Formula; Case; Functional; Remark; Binding energy of the Ru 3d5/2 photoemission line (zero at the Fermi level, calibrated using one measured line) [eV]; Ru 3d5/2 BE shift from the substrate signal [eV]
Ru(0001) surface with a 1/4 ML p(2×2) oxygen adlayer in hcp hollow sites; "surface Ru atom (bonded to 9 Ru, and to F of the adsorbate; 1.2 Å below the adsorbate-free surface's top heavy atom) beside adsorbed atomic F, coverage 0.99 per nm²"; RPBE ΔSCF on r2SCAN+rVV10 geometries; its lab check passed, but had no case like this; 280.04; 0.04